Within BEEF-vdW, Mn6SSe2Te3 in Pm, #6 (remark: not the ground state) is found to have a mean density of states in a window of roughly ±0.4 eV centred on E_F of 0.495 states/eV per atom, an electron spin polarization in an energy window around E_F of -70.24 % and a largest single-site spin moment (m_max) of 4.397 μB.

Zr2Mo3Cr in R-3m was studied in HSEsol+SOC, where its mean density of states in a window of roughly ±0.4 eV centred on E_F equals 0.471 states/eV per atom.

AlCu in Pm-3m, #221 was studied in r2SCAN+rVV10, where its mean density of states in a window of roughly ±0.4 eV centred on E_F equals 0.299 states/eV per atom.

PdAgTi4Zr6 in I4/mmm, #139 was studied in DFT-r2SCAN, where its mean density of states in a window of roughly ±0.4 eV centred on E_F equals 1.062 states/eV per atom.

Within r2SCAN+D3(BJ)-ATM, WC-type ZrS in P-6m2 is found to have a mean density of states in a window of roughly ±0.4 eV centred on E_F of 0.154 states/eV per atom.

Within DFT-HSE06, NiBiTe in P3m1 is found to have a mean density of states in a window of roughly ±0.4 eV centred on E_F of 0.338 states/eV per atom.

AlCa2F8 in C2/m, #12 (strained +1.5% in shear between [100] and [010]) was studied in r2SCAN+D3(BJ), where its mean density of states in a window of roughly ±0.4 eV centred on E_F equals 1.045 states/eV per atom, its total energy per atom referenced to zero strain equals 0.140 meV atom⁻¹ and its shear stress equals 0.240 GPa.

HfMoSn2S8 in C2/m (-0.75% biaxial strain in the (010) plane) was studied in DFT-r2SCAN, where its mean density of states in a window of roughly ±0.4 eV centred on E_F equals 0.434 states/eV per atom, its total energy per atom referenced to zero strain equals 0.788 meV atom⁻¹ and its average in-plane normal stress (+ tensile, − compressive) equals -0.695 GPa.

Ti2ZrHf3N6 in P4/mmm, #123 was studied in v2-sregTM, where its mean density of states in a window of roughly ±0.4 eV centred on E_F equals 0.382 states/eV per atom.

CoPtNi2N in P4/mmm was studied in WC (remark: not the ground state), where its mean density of states in a window of roughly ±0.4 eV centred on E_F equals 1.423 states/eV per atom and its largest single-site spin moment (m_max) equals 1.214 μB.

Within DFT-PBEsol, Cu4Sc3YSi4 in C2/m, #12 is found to have a mean density of states in a window of roughly ±0.4 eV centred on E_F of 0.464 states/eV per atom, a VRH shear modulus G of 62.34 GPa, a polycrystalline Young's modulus (Hill) of 157.6 GPa, a Γ-point frequency of the computational cell's topmost phonon branch of 371.9 1/cm, a ν_H of 0.264 and a polycrystalline longitudinal sound velocity of 6.186 km/s.

Within AM05, Zn4Au3NiSr2 in Amm2, #38 is found to have a mean density of states in a window of roughly ±0.4 eV centred on E_F of 0.471 states/eV per atom and a SrAu2Zn2–SrNi2Zn2 mixing energy (I4/mmm endmembers as reference) of -8.614 meV atom⁻¹.

Within HISS, Nb3CN2 in Amm2, #38 is found to have a mean density of states in a window of roughly ±0.4 eV centred on E_F of 0.175 states/eV per atom.

Within DFT (LDA), ordered Sn2.5Ge0.5C2 in Imm2, #44 is found to have a mean density of states in a window of roughly ±0.4 eV centred on E_F of 0.084 states/eV per atom.

Ga2Ag3Sr in P6/mmm, #191 was studied in DFT-PBEsol, where its mean density of states in a window of roughly ±0.4 eV centred on E_F equals 0.431 states/eV per atom.

Within LDA (VWN), Ir3Fe in P4/mmm, #123 is found to have a mean density of states in a window of roughly ±0.4 eV centred on E_F of 1.125 states/eV per atom and a largest single-site spin moment (m_max) of 1.944 μB.